With rev-vdW-DF2, we obtain for the reaction CH3C(C)OH* → CH2C(C)OH* + H* on Ir(211) a transition-state C–H bond length for the bond being broken of 1.41 angstrom, a magnitude of the imaginary frequency at the transition state in the rigid-slab approximation of 702 cm⁻¹, a net charge on the adsorbate at the saddle point (Bader partitioning) of -0.28 e and a ZPVE correction to the forward barrier height of -0.15 eV.
Calculations on the decomposition of surface-bound CH₂CH₂OH to surface-bound CH₂CHOH and hydrogen adatom on Ru(0001) with rev-vdW-DF2 yield a transition-state C–H bond length for the bond being broken of 1.41 angstrom, a magnitude of the imaginary frequency at the transition state in the rigid-slab approximation of 716 cm⁻¹, a net charge on the adsorbate at the saddle point (Bader partitioning) of -0.26 e and a ZPVE correction to the forward barrier height of -0.16 eV.